Calculated properties

DFT-PBE gives AlGa2Mn [Fm-3m] (remark: not the ground state) a crystal density of 5.574 g/cm3, an average nearest-neighbor distance of 2.777 Å, a cell length a of 6.413 Å and a mean Ga-site bond distance (CN = 8) of 2.777 Å.